In2O3 (Ia-3) with W on 6.25% of the In sites (1.9×10²¹ cm⁻³), periodic array of neutral dopants, site beside 6 O, at the undoped r2SCAN lattice, site symmetry 2, no spin-orbit coupling / LAK on r2SCAN geometries (remark: not checked against measurements; another form is close in energy, and other methods may prefer it) / Fermi level above the conduction band edge (undoped host with as many electrons in rigid bands) 1.654 eV / density of states at the Fermi level (undoped host with as many electrons in rigid bands) 2.4e+21 per eV per cm³
interstitial H in amorphous In-Zn oxide (In:Zn = 1:1), mean over samples / HISS + transition-state theory with r2SCAN prefactors (remark: a learned potential made the glass; the activation energy is too high, to judge by measurements) / activation energy of the defect's diffusivity (charge +1, 100 to 400 °C) 1.24 eV